Computed values

Al5 Co4 Ti3 (Pm) by AM05 => mean density of states in a window of roughly ±0.4 eV centred on EF 0.753 states/eV per atom
Cd1 Mg1 Se4 Zn2 (Cm) by PBE0 => calculated bandgap 3.0 eV